DFT (r2SCAN) predicts that NiMo₇ [No. 123] (lattice parameters set to TiMo₇ values) has a density of states within about 0.2 eV of the Fermi level of 0.804 states/eV per atom. SCAN gives Rh₃Tl₄ [No. 166] a density of states within about 0.2 eV of the Fermi level of 0.673 states/eV per atom. TPSS gives RuP [Pnma] (at 8 GPa) a density of states within about 0.2 eV of the Fermi level of 0.521 states/eV per atom. OFR2 predicts that Mo₂Fe₃Al [No. 123] has a density of states within about 0.2 eV of the Fermi level of 0.705 states/eV per atom, a spin polarisation near the Fermi level of 30.80 % and a largest spin moment on one atom of 1.951 μB. hybrid DFT (HSE06) gives TiNiGe [No. 189] (external pressure of 20 GPa) a density of states within about 0.2 eV of the Fermi level of 0.306 states/eV per atom. hybrid DFT (HSE06) predicts that Pd₂CoSn [No. 216] has a density of states within about 0.2 eV of the Fermi level of 0.321 states/eV per atom, a spin polarisation near the Fermi level of -8.33 % and a largest spin moment on one atom of 1.992 μB. HISS predicts that Ta4IrRhCo2 [Amm2] (on the lattice of Zr4IrRhCo2) has a density of states within about 0.2 eV of the Fermi level of 0.393 states/eV per atom, a spin polarisation near the Fermi level of 36.70 % and a largest spin moment on one atom of 1.947 μB. DFT (r2SCAN) predicts that Ir₂B₃ [No. 194] has a density of states within about 0.2 eV of the Fermi level of 0.210 states/eV per atom. DFT (r2SCAN) predicts that AuAlTeSe [No. 99] (external pressure of 2 GPa) has a density of states within about 0.2 eV of the Fermi level of 0.221 states/eV per atom. DFT (LDA) predicts that Ti₄O₅ [No. 87] (biaxially strained by +2% in the (001) plane, cell otherwise fixed) has a density of states within about 0.2 eV of the Fermi level of 0.494 states/eV per atom. hybrid DFT (HSE06) predicts that Ag₄CuIn₃ [No. 156] has a density of states within about 0.2 eV of the Fermi level of 0.230 states/eV per atom. rev-vdW-DF2 gives Ta₂SnTe₃S₃ [No. 8] (remark: doubtful) a density of states within about 0.2 eV of the Fermi level of 0.381 states/eV per atom. hybrid DFT (HSE06) predicts that Sc₃TiSn₂N₂ [No. 156] ((0001)-plane biaxial strain: -1.6%) has a density of states within about 0.2 eV of the Fermi level of 0.292 states/eV per atom, an energy relative to the unstrained cell of 7.901 meV/atom and a mean in-plane stress, positive in tension of -5.078 GPa. HSEsol predicts that La₄RhAg₃ [No. 25] has a density of states within about 0.2 eV of the Fermi level of 0.629 states/eV per atom. TM predicts that MoWGe₄ [No. 65] (external pressure of 12 GPa) has a density of states within about 0.2 eV of the Fermi level of 0.179 states/eV per atom. optB88-vdW predicts that Sn₂Hg₂SeTe₃ [No. 166] (lattice parameters set to Pb₂Hg₂SeTe₃ values) has a density of states within about 0.2 eV of the Fermi level of 0.308 states/eV per atom. DFT-PBEsol predicts that Ga4As3N [Pm-3m] (remark: doubtful) has a density of states within about 0.2 eV of the Fermi level of 0.484 states/eV per atom. DFT (r2SCAN) gives Ni₂ZrTi [No. 12] a density of states within about 0.2 eV of the Fermi level of 0.553 states/eV per atom. DFT-PBEsol gives La₅Ag₄Zn [No. 123] a density of states within about 0.2 eV of the Fermi level of 1.078 states/eV per atom. SG4 gives Ni₂Ge [No. 189] ((0001)-plane biaxial strain: +2%) a density of states within about 0.2 eV of the Fermi level of 0.466 states/eV per atom. HSE12s predicts that NiSnPd3Al [P-6m2] has a density of states within about 0.2 eV of the Fermi level of 0.313 states/eV per atom. DFT-PBEsol predicts that Hf₂Ni₂Au [No. 127] (biaxially strained by -3% in the (100) plane, cell otherwise fixed) has a density of states within about 0.2 eV of the Fermi level of 0.480 states/eV per atom, an energy relative to the unstrained cell of 38.05 meV/atom and a mean in-plane stress, positive in tension of -14.16 GPa. vdW-DF predicts that Ti2CoZn [P4/mmm] has a density of states within about 0.2 eV of the Fermi level of 0.945 states/eV per atom and a mean Fermi velocity of 2.516 10⁵ m/s. DFT (LDA) predicts that Sc₃RuGa₃Ge₂ [No. 189] has a density of states within about 0.2 eV of the Fermi level of 0.314 states/eV per atom.